DFT (PBEsol) predicts that ordered LiAl0.5Ga0.5I4 (C2, #5) (uniaxial [001] strain of -1.5%) has a lowest optical phonon frequency at Γ (imaginary shown as negative) of 21.70 1/cm, an average ε∞ of 3.828 and a directionally averaged long-wavelength refractive index of 1.956.
DFT (PBEsol) predicts that ZnIn2SnO6 (R-3, #148) has a bulk elastic modulus of 136 GPa.
r2SCAN meta-GGA predicts that ordered Y2Si1.5Ge0.5O7 (Pm, #6) has a conduction-band effective mass of 0.58 m0.
r2SCAN meta-GGA predicts that Al5PSb4 (R3m) has a mh* (harmonic average over directions) of 0.231 m0.